{"compound": "HfZr2Ge", "space_group": "P42/n", "method": "r²SCAN", "formation energy [eV atom⁻¹]": -0.56}
{"compound": "Ca6HfS8", "space_group": "Fm-3m, no. 225", "method": "r²SCAN", "formation energy [eV atom⁻¹]": -2.34}
{"compound": "Sr3Zn3Te2O12", "space_group": "Ia-3d", "method": "r²SCAN+rVV10", "formation energy [eV atom⁻¹]": -2.14}
{"compound": "CsKCu2TeS", "space_group": "Pmmn", "method": "r²SCAN", "formation energy [eV atom⁻¹]": -0.79}
{"compound": "Ca8Ni15O20(PO6)(O2)7", "space_group": "Pm, no. 6", "method": "r²SCAN+U", "formation energy [eV atom⁻¹]": -1.44}
{"compound": "CdPtO2(OH)2", "space_group": "C2/m, no. 12", "method": "r²SCAN", "formation energy [eV atom⁻¹]": -0.98}
{"compound": "SnF4", "space_group": "I4/mmm", "method": "r²SCAN+rVV10", "formation energy [eV atom⁻¹]": -2.67, "expt.": "formation enthalpy = -1188 kJ/mol (298.15 K)"}
{"compound": "Cs3BC7", "space_group": "R-3m, no. 166", "method": "r²SCAN+rVV10", "formation energy [eV atom⁻¹]": -0.11}
{"compound": "LiZr3Pd2N", "space_group": "Pmma, no. 51", "method": "r²SCAN", "formation energy [eV atom⁻¹]": -0.82}
{"compound": "HgZn6O7", "space_group": "P21, no. 4", "method": "r²SCAN+rVV10", "formation energy [eV atom⁻¹]": -1.46}
{"compound": "MgRu2Ge2", "space_group": "I4/mmm, no. 139", "method": "r²SCAN", "formation energy [eV atom⁻¹]": -0.29}
{"compound": "Fe2(SO4)3", "space_group": "R-3", "method": "r²SCAN+rVV10", "formation energy [eV atom⁻¹]": -1.54, "expt.": "formation enthalpy = -2580.3 kJ/mol (hexagonal, 298 K)"}
{"compound": "Pb5Ir3O14", "space_group": "R-3m, no. 166", "method": "r²SCAN", "formation energy [eV atom⁻¹]": -1.06}
{"compound": "SrSmInSeS3", "space_group": "Pnma, no. 62", "method": "r²SCAN+rVV10", "formation energy [eV atom⁻¹]": -1.81}
{"compound": "SrTa2O6 (strontium metatantalate)", "space_group": "P42/mnm, no. 136", "method": "r²SCAN", "formation energy [eV atom⁻¹]": -3.14}
{"compound": "CsNaCa2Lu6O12", "space_group": "C2/m", "method": "r²SCAN", "formation energy [eV atom⁻¹]": -3.38}
{"compound": "KAuO", "space_group": "I4/mmm, no. 139", "method": "r²SCAN", "formation energy [eV atom⁻¹]": -0.96}
{"compound": "WPN", "space_group": "P63mc, no. 186", "method": "HSE06", "formation energy [eV atom⁻¹]": -0.42}
{"compound": "FeTi3O7", "space_group": "P-1, no. 2", "method": "r²SCAN", "formation energy [eV atom⁻¹]": -2.96}
{"compound": "YPd5Si", "space_group": "P4/mmm", "method": "r²SCAN", "formation energy [eV atom⁻¹]": -0.84}
{"compound": "Y2CoIn", "space_group": "P4/mmm, no. 123", "method": "r²SCAN", "formation energy [eV atom⁻¹]": -0.40}
{"compound": "TiFeSi", "space_group": "Ima2, no. 46", "system": "nonmagnetic calculation", "method": "r²SCAN+rVV10", "formation energy [eV atom⁻¹]": -0.60}
{"compound": "Ag16Mg7PtSi8Se32", "space_group": "P-42m", "method": "HSEsol", "formation energy [eV atom⁻¹]": -0.56}
{"compound": "MnRuTe4", "space_group": "P2/m, no. 10", "method": "r²SCAN", "formation energy [eV atom⁻¹]": -0.33}